- CuZn15 (P-6m2, hexagonal), neutral point defect V_Zn (site 3 of 5), calculated in a cell of 48 atoms: DFT-HSE06 density of states within about 0.4 eV of the Fermi level 0.151 states/eV per atom
- Rh2CuGe (Fm-3m), neutral Cu-on-Ge antisite, 32-atom cell: DFT (LDA) density of states within about 0.4 eV of the Fermi level 0.671 states/eV per atom
- W4PtCuAl10 (Fmmm), Sn substituting for Al (next to 6 Al, 1 Cu, 1 Pt and 4 W), 1 in 20: DFT-HSE06 density of states within about 0.4 eV of the Fermi level 0.151 states/eV per atom
- TmC3O6H3 (R3m, rhombohedral), point defect S_O (3-fold site), 16.7% S substitution: SOGGA density of states within about 0.4 eV of the Fermi level 0.469 states/eV per atom, spin polarisation near the Fermi level -84.49 %, net spin moment of the cell 2 μB, largest spin moment on one atom 1.730 μB
- C5Ta2WZr2 (C2/m, monoclinic), point defect Hf_Zr, sublattice concentration 1/6: TM density of states within about 0.4 eV of the Fermi level 0.277 states/eV per atom
- GeSn3Y3 (Cmcm, orthorhombic): SG4 density of states within about 0.4 eV of the Fermi level 0.408 states/eV per atom
- PdNb2S6 (C2/m), neutral H interstitial, 27-atom cell: r2SCAN+rVV10 density of states within about 0.4 eV of the Fermi level 0.168 states/eV per atom
- hexagonal B2Ti, point defect Rh_Ti, sublattice concentration 1/8: r2SCAN-L density of states within about 0.4 eV of the Fermi level 0.238 states/eV per atom
- Fe2Mn3Si3 (P63/mcm, hexagonal), point defect Bi_Si, 8.33% Bi substitution: DFT-PBEsol density of states within about 0.4 eV of the Fermi level 0.955 states/eV per atom, spin polarisation near the Fermi level -11.42 %, net spin moment of the cell 36.46 μB, largest spin moment on one atom 2.819 μB
- BiIrSe (P21/c, monoclinic): DFT-r2SCAN density of states within about 0.4 eV of the Fermi level 0.126 states/eV per atom
- OP2S3Sc6 (P-1, triclinic), neutral point defect V_Sc (next to 3 P and 3 S), calculated in a cell of 36 atoms: DFT-PBEsol density of states within about 0.4 eV of the Fermi level 0.351 states/eV per atom
- Ag2AuGeSe4 (I-4, tetragonal): DFT-HSE06 density of states within about 0.4 eV of the Fermi level 0.477 states/eV per atom
- Al3Zr2 (Fdd2, orthorhombic): optB86b-vdW density of states within about 0.4 eV of the Fermi level 0.595 states/eV per atom
- SrPd2SnAs (Cmme): r2SCAN-L density of states within about 0.4 eV of the Fermi level 0.493 states/eV per atom
- CaIn2Pt4Y (P-6m2, hexagonal), neutral point defect Ca_i, calculated in a cell of 32 atoms: DFT-PBEsol density of states within about 0.4 eV of the Fermi level 0.438 states/eV per atom
- NiAs-type IrSn, point defect Zr_Sn, 6.25% Zr substitution: DFT (LDA) density of states within about 0.4 eV of the Fermi level 0.463 states/eV per atom
- AsPd4Sn3Sr2 (P-4m2, tetragonal), point defect Au_Pd (site 3 of 3), sublattice concentration 1/16: BEEF-vdW density of states within about 0.4 eV of the Fermi level 0.486 states/eV per atom
- Hf3P (Cmcm), neutral Hf vacancy (10-fold site), 24-atom cell: DFT-HSE06 density of states within about 0.4 eV of the Fermi level 0.506 states/eV per atom
- TaNb2Mn3 (P4/mmm), neutral H interstitial, 24-atom cell: HSE12s density of states within about 0.4 eV of the Fermi level 0.258 states/eV per atom
- Al11CaRh (P-1, triclinic), neutral point defect Al_i, calculated in a cell of 26 atoms: DFT-HSE06 density of states within about 0.4 eV of the Fermi level 0.330 states/eV per atom
- AgF3K (Pm-3m, cubic): LDA (VWN) density of states within about 0.4 eV of the Fermi level 0.265 states/eV per atom
- hexagonal Nb5Si3, point defect Pb_Si, sublattice concentration 1/12: DFT-HSE06 (remark: doubtful: the average over energy may be far from the value at the Fermi level itself, and can even change the other way) density of states within about 0.4 eV of the Fermi level 0.419 states/eV per atom
- Ba3PdSr2 (Immm, orthorhombic), point defect In_Pd, 16.7% In substitution: optB88-vdW density of states within about 0.4 eV of the Fermi level 1.069 states/eV per atom
- Co2NiAg (I4/mmm), Al substituting for Co, 1 in 18: DFT-PBEsol density of states within about 0.4 eV of the Fermi level 1.249 states/eV per atom, spin polarisation near the Fermi level -72.15 %, net spin moment of the cell 33.01 μB, largest spin moment on one atom 1.756 μB